DFT results

At the MACE-MPA-0 (machine-learned potential) level, the (001) surface of ZrTaO4 (P21/c) (7.9 Å film) shows a surface energy of 0.84 J/m2.
According to PBEsol, the LaBi3 (100) surface (I4/mmm) (film thickness 11.8 Å) has a surface energy of 0.63 J/m2.
According to LDA, the CaNiSi2 (001) surface (Cmcm) (film thickness 7.8 Å) (remark: doubtful: it includes the strain energy of another functional's geometry) has a surface energy of 1.51 J/m2.
According to PET-OMat-S (machine-learned potential), the TiVZn4 (110) surface (P4/mmm) (film thickness 5.8 Å) has a surface energy of 1.42 J/m2.